| formula | symmetry | functional | cell volume per atom [Å³/atom] |
|---|---|---|---|
| Hf3C2O | P-3m1 | r2SCAN+D3(BJ)-ATM | 12 |